According to RPBE, Bi_6 adsorbed on the (2×1) O/W(110) surface with 0.50 ML O in triply coordinated sites (lowest form found, unreacted with the surface) (remark: the same calculation in r2SCAN+rVV10 missed its lab check; the flat form isn't level) has an energy gain per atom on clustering of isolated adatoms (positive if clustering is favorable) of -0.16 eV, a dissociation energy for loss of one atom as an isolated adatom of -0.07 eV, a binding energy per atom relative to free atoms (positive = bound) of 2.17 eV and an E_frag (3 + 3 atoms, fragments adsorbed) of -0.65 eV.
According to HSE06-D3(BJ)//r2SCAN+rVV10 with a ωB97M-V cluster correction, the etch step (*NH)SiF3 + HF(g) → *NH2 + SiF4(g) (HF breaking the last Si-N back bond) on (101)-oriented α-cristobalite SiO2 with 4.9 single surface silanol groups per square nanometer (1.63 nm² cell) (remark: r2SCAN+rVV10 missed its lab check on barriers; the reference surface relaxed to a lower form; the saddle covers only part of the step) has an activation barrier relative to the adsorbed reactants of 0.97 eV, an E(TS) − E(separated reactants) of 0.40 eV and an E_a,rev (from an intermediate) of 1.14 eV.
According to DD-PBE0 on HSE06 geometries, nickel on the titanium site (Ni_Ti) in anatase TiO2 (charge +2, spin 1, about C2 symmetry, nucleus: Ni with 6 O at 1.84 to 1.86 Å, part of the defect, 1.84 Å from the atom with the most spin) (remark: not checked against measurements; a lower, rearranged state exists) has a nuclear quadrupole coupling constant e²qQ/h of ⁶¹Ni of -16.3 MHz.
At the RPBE on r2SCAN geometries level, gold on the nickel site (Au_Ni) in Ni2Al3 (P-3m1, #164) (remark: not checked against measurements) shows a solution energy of Au relative to bulk Au and bulk Ni of 0.71 eV.
According to hybrid DFT (HSE06), the boron–boron complex (B_Al–B_Al) in w-AlN (charge -1, spin 1/2, about C1 symmetry, nucleus: Al with 4 N at 1.89 to 1.92 Å, 3.1 Å from the atom with the most spin) (remark: this charge is never the stable one; the isotropic part lacks core polarization) has an isotropic ²⁷Al HFCC of 24.6 MHz and an axial part b of the aluminum-27 hyperfine interaction (A∥ = A_iso + 2b) of 1.58 MHz.
According to LAK on r2SCAN geometries, an O atom (bonded to 3 In and 1 Ga; to 2 In and 1 Ga without the defect; 3.44 Å from the defect) at interstitial H (charge +1; as a hydroxyl; nearest metals Ga at 2.7 Å, In at 2.7 Å, In at 2.8 Å, In at 2.9 Å and In at 3.0 Å) in amorphous indium gallium zinc oxide with an atomic ratio of In:Ga:Zn = 4:1:1 (remark: such values missed their lab check; a learned potential made the glass; includes a lasting rearrangement of the glass) has a nuclear quadrupole coupling constant C_Q of ¹⁷O of -2.13 MHz.
At the HSE06 (partly with r2SCAN force constants) + 3- and 4-phonon and isotope scattering level, monoclinic ZrO2 (P2_1/c, #14) (remark: not checked against measurements; the host's anharmonic force constants fit less well than usual) shows a ⟨τ_ph⁻¹⟩ (1.5 THz, 300 K) of 54 ns⁻¹ and a ⟨τ_ph⁻¹⟩ (3 THz, 300 K) of 170 ns⁻¹.
At the hybrid DFT (HSE06) level, the boron–sodium complex (B_Mg–Na_Mg) in periclase (MgO) (charge +1, spin 1/2, about C1 symmetry, nucleus: O with 4 Mg at 2.02 to 2.15 Å and 1 Na at 2.27 Å, with the most spin) shows a ¹⁷O A-tensor eigenvalue of smallest magnitude of 79.3 MHz, a ¹⁷O principal hyperfine coupling constant (middle by magnitude) of 79.7 MHz, an oxygen-17 hyperfine interaction tensor eigenvalue farthest from zero of -270 MHz and an A_iso^core(¹⁷O) of 97.5 MHz.
At the rev-vdW-DF2 level, the band of the bend of OH bonded to Ga and In (the highest in wavenumber of 5 such; one mode per cell) at the reacting site after the step O-SiH2(NEt2)* + H2O → O-SiH2(OH)* + HNEt2 (earlier: SiH2(NEt2)2 binds at O-H and loses NEt2 as HNEt2) on amorphous InGaZnO4 surface carrying 6.9 × 10¹⁴ OH/cm² (1.2 nm² cell) (remark: such values missed their lab check in r2SCAN+rVV10; one small patch, and a learned potential made the glass; the product may have lower forms) shows a harmonic vibrational wavenumber ν̃ of 1098 cm^-1.
According to HSE06-D3(BJ)//r2SCAN+rVV10, the reaction ZnI* + Cl* + HI(g) → ZnI2* + HCl(g) at a top Zn atom (originally bonded to 4 Cl) on delta-ZnCl2 (100) (1.82 nm² cell) (remark: not checked against measurements) has a reaction energy of ligand uptake of -0.30 eV.
At the PBEsol with a finer k-mesh on r2SCAN+rVV10 geometries level, a shorted capacitor of tetragonal (P4mm) PbZr0.5Ti0.5O3 (001) between Ir-ended IrAl(001) electrodes (16 cation planes thick, ending in (Zr,Ti)O2 below and PbO above, ordered alloy, CsCl-type IrAl strained to fit the film, abrupt single-domain model, polarized toward the top interface) (remark: the same calculation in HSE06 missed its lab check; the electrode is strained by up to 5.7%; sensitive to the k-mesh) shows an n-type Schottky barrier with polarisation pointing away from the interface of 1.12 eV, an electron Schottky barrier height with polarization pointing toward the interface of 0.96 eV, a φ_Bp at the interface where P points from the electrode into the film of 1.28 eV and a Φ_p (P pointing toward the interface) of 1.43 eV.
At the PBEsol on HSE06 geometries level, the boron–vacancy complex (B_Ga–V_Ga) in zinc-blende GaAs (F-43m, #216) (charge 0, spin 3/2, about Cs symmetry, nucleus: B with 4 As at 2.13 to 2.16 Å, part of the defect, 2.13 Å from the atom with the most spin) (remark: the ground state is unsure; not a gapped ground state in this method) shows a ¹¹B Fermi contact term A_iso of -0.42 MHz, a b(¹¹B) (A∥ = a + 2b) of 0.42 MHz, a ¹¹B quadrupolar coupling constant C_Q of -0.23 MHz and a Voronoi spin population of the atom of 0.020 electrons.
According to PBEsol + SOC + Landauer transport, N at the grain boundary of a Σ3 (112)[1-10] symmetric tilt bicrystal of fcc Ir (interstitial, 1.38 solute atoms per nm²) (remark: the same calculation in r2SCAN missed its lab check on pure metals' clean boundaries; may not be converged) has an increase in resistance-area product over the clean boundary of -0.056 fΩ m², a RA product of 0.545 fΩ m², an average electron reflection coefficient of 50.9 % and an area-normalized Landauer conductance of 0.9334 ×10¹⁵ S/m².
At the PBEsol on r2SCAN geometries level, an In atom occupying an Ta site in amorphous TaB2 (mean over sites) (remark: not checked against measurements; a learned potential made the glass; sites were chosen for an easy hop of the host's atom) shows a binding energy to a neighboring Ta vacancy (positive = attractive) of 0.48 eV.
According to r2SCAN molecular dynamics, one impact of a neutral 15 eV Ar atom on Si0.5Ge0.5(100)-2×1 passivated with one chlorine atom per dimer atom (incident along the normal, aimed at a point 0.1 Å from the middle of the widest gap between the top atoms, on a line that passes 1.85 Å from Ge 1.2 Å below the top and 0.23 Å from Ge 2.5 Å below the top, slab at 0 K, depths below the host's highest atom, negative above it) (remark: one trajectory, not a mean) has a projectile d_NN (t = 1.3 fs) of 3.74 Å, a projectile d_NN (t = 8.9 fs) of 3.30 Å, a projectile d_NN (t = 16.6 fs) of 2.95 Å, a projectile d_NN (t = 24.3 fs) of 2.73 Å, a projectile d_NN (t = 32.2 fs) of 2.68 Å and a projectile d_NN (t = 40.2 fs) of 2.82 Å.
At the r2SCAN+rVV10 level, the band of the bend of OH bonded to two Al (mixed with the bend of OH bonded to two Al and Mo; the 2nd highest in wavenumber of 3 such; 5 modes per cell) at the reacting site after the step O-H* + O-MoF5* → (O)2MoF4* + HF (earlier: MoF6 binds at O-H and loses F as HF) on hydroxylated (0001) surface of α-Al2O3 at a bridging OH coverage of 15.3 nm⁻² (1.4 nm² cell) (remark: the product may have lower forms) shows a weight of the assigned motion in the band of 76 %.